Crystal; Symmetry; System; Theory; Remark; Result
silicon carbide; #186; glide on (0001) with slip vector 1/3[1-100], 6H polytype, glide set, n = 10×10²⁰ cm⁻³ (free electrons); r2SCAN meta-GGA; not checked against measurements; "unstable SFE with out-of-plane relaxation only 3038 mJ/m²; fraction of the full slip at which the generalized stacking fault energy peaks, relaxed only along the normal 0.5; peak restoring shear stress from the GSFE curve, normal-only relaxation 54.34 GPa; generalised stacking fault energy at complete slip, with relaxation restricted to the normal direction -23.4 mJ/m²"
osmium; #194; glide on (0001) with slip vector 1/3[1-100], ε∥ = −2% (biaxial, in-plane, tension positive); PBEsol on r²SCAN geometries; not checked against measurements; "unstable SFE with out-of-plane relaxation only 1310 mJ/m²; generalised stacking fault energy at complete slip, with relaxation restricted to the normal direction 697 mJ/m²"
gallium arsenide; #216; glide on (111) with slip vector 1/2[1-10], on the shuffle plane; HSE06 on r²SCAN geometries; "not checked against measurements; the cell has little or no gap"; unstable stacking fault energy γ_usf with in-plane relaxation also allowed 1251 mJ/m²
zirconium nitride; #225; glide on (110) with slip vector 1/2[1-10], 3% tensile strain normal to the plane, including the work done against the constant normal stress; LDA on r²SCAN geometries; not checked against measurements; unstable SFE with out-of-plane relaxation only 1133 mJ/m²
AlP; F-43m; slip by 1/2[1-10] on (110); PBEsol on r²SCAN geometries; not checked against measurements; unstable SFE with out-of-plane relaxation only 1501 mJ/m²
magnesium oxide; #225; glide on (111) with slip vector 1/6[-1-12]; r2SCAN meta-GGA; not checked against measurements; "unstable SFE with out-of-plane relaxation only 1690 mJ/m²; fraction of the full slip at which the generalized stacking fault energy peaks, relaxed only along the normal 0.94; peak restoring shear stress from the GSFE curve, normal-only relaxation 17.16 GPa; generalised stacking fault energy at complete slip, with relaxation restricted to the normal direction 1689 mJ/m²"
ZnTe; F-43m; slip by 1/6[11-2] on (111), in the glide set, with 10×10²⁰ free holes per cm³; LDA on r²SCAN geometries; not checked against measurements; "unstable SFE with out-of-plane relaxation only 615 mJ/m²; generalised stacking fault energy at complete slip, with relaxation restricted to the normal direction 23.4 mJ/m²"
aluminum arsenide; #216; glide on (111) with slip vector 1/2[1-10], shuffle set, p = 10×10²⁰ cm⁻³; HSE06 on r²SCAN geometries; not checked against measurements; unstable stacking fault energy γ_usf with in-plane relaxation also allowed 1046 mJ/m²
gallium nitride; #216; glide on (111) with slip vector 1/2[1-10], on the shuffle plane; LDA on r²SCAN geometries; not checked against measurements; unstable SFE with out-of-plane relaxation only 2474 mJ/m²
CdS; P63mc; slip by 1/3[1-100] on (0001), in the glide set, under 2% compressive biaxial strain in the plane; LDA on r²SCAN geometries; not checked against measurements; "unstable SFE with out-of-plane relaxation only 745 mJ/m²; generalised stacking fault energy at complete slip, with relaxation restricted to the normal direction 8.6 mJ/m²"
Ta; Im-3m; slip by 1/2[1-11] on (110), under 2% tensile biaxial strain in the plane; PBEsol on r²SCAN geometries; not checked against measurements; unstable SFE with out-of-plane relaxation only 781 mJ/m²
InSb; F-43m; slip by 1/2[1-10] on (111), in the shuffle set; HSE06 on r²SCAN geometries; "not checked against measurements; the cell has little or no gap"; unstable stacking fault energy γ_usf with in-plane relaxation also allowed 721 mJ/m²
molybdenum monocarbide; #187; [0001](01-10) slip; r2SCAN meta-GGA; not checked against measurements; "unstable SFE with out-of-plane relaxation only 2397 mJ/m²; fraction of the full slip at which the generalized stacking fault energy peaks, relaxed only along the normal 0.5; peak restoring shear stress from the GSFE curve, normal-only relaxation 31.43 GPa"
indium phosphide; #186; glide on (10-10) with slip vector 1/3[-12-10], d = 2.41 Å between the atomic planes on either side of the cut; LDA on r²SCAN geometries; not checked against measurements; unstable SFE with out-of-plane relaxation only 950 mJ/m²
indium arsenide; #186; glide on (10-10) with slip vector 1/3[-12-10], short-spacing cut, adjacent atomic layers separated by 1.24 Å; LDA on r²SCAN geometries; not checked against measurements; unstable stacking fault energy γ_usf with in-plane relaxation also allowed 1451 mJ/m²
tungsten disilicide; #139; glide on (110) with slip vector 1/2[1-11], glide-plane interlayer distance 2.26 Å, biaxially stretched by 2% parallel to the slip plane; LDA on r²SCAN geometries; not checked against measurements; unstable stacking fault energy γ_usf with in-plane relaxation also allowed 1974 mJ/m²
boron arsenide; #216; glide on (111) with slip vector 1/6[11-2], glide set, p = 10×10²⁰ cm⁻³; LDA on r²SCAN geometries; not checked against measurements; "unstable SFE with out-of-plane relaxation only 2147 mJ/m²; generalised stacking fault energy at complete slip, with relaxation restricted to the normal direction 27.8 mJ/m²"
iridium monosilicide; #62; [100](010) slip, glide-plane interlayer distance 1.63 Å, b the shortest and c the longest cell axis; RPBE on r²SCAN geometries; not checked against measurements; unstable SFE with out-of-plane relaxation only 1504 mJ/m²
GaSb; F-43m; slip by 1/2[1-10] on (111), in the shuffle set, under 3% tensile strain along the plane's normal, counting the work against that constant stress; r2SCAN meta-GGA; not checked against measurements; "unstable SFE with out-of-plane relaxation only 1009 mJ/m²; fraction of the full slip at which the generalized stacking fault energy peaks, relaxed only along the normal 0.5; peak restoring shear stress from the GSFE curve, normal-only relaxation 8.08 GPa"
RhSi; P213; slip by [010] on (001), between atomic planes 1.43 Å apart; RPBE on r²SCAN geometries; not checked against measurements; unstable SFE with out-of-plane relaxation only 965 mJ/m²
Ge; P63/mmc; slip by 1/3[2-1-10] on (0001), in the shuffle set; r2SCAN meta-GGA; not checked against measurements; "unstable SFE with out-of-plane relaxation only 1497 mJ/m²; fraction of the full slip at which the generalized stacking fault energy peaks, relaxed only along the normal 0.5; peak restoring shear stress from the GSFE curve, normal-only relaxation 13.16 GPa"
gold; #225; glide on (111) with slip vector 1/6[11-2], 2% biaxial tensile strain in the plane; PBEsol on r²SCAN geometries; not checked against measurements; "unstable SFE with out-of-plane relaxation only 149 mJ/m²; generalised stacking fault energy at complete slip, with relaxation restricted to the normal direction 72.4 mJ/m²"
scandium trialuminide; #221; glide on (111) with slip vector 1/2[1-10], glide-plane interlayer distance 2.34 Å, biaxially stretched by 2% parallel to the slip plane; PBEsol on r²SCAN geometries; not checked against measurements; "unstable SFE with out-of-plane relaxation only 962 mJ/m²; generalised stacking fault energy at complete slip, with relaxation restricted to the normal direction 564 mJ/m²"
Ni3Ga; Pm-3m; slip by 1/2[110] on (001), between atomic planes 1.77 Å apart; r2SCAN meta-GGA; not checked against measurements; "unstable SFE with out-of-plane relaxation only 1118 mJ/m²; fraction of the full slip at which the generalized stacking fault energy peaks, relaxed only along the normal 0.5; peak restoring shear stress from the GSFE curve, normal-only relaxation 14.52 GPa; generalised stacking fault energy at complete slip, with relaxation restricted to the normal direction -15.6 mJ/m²"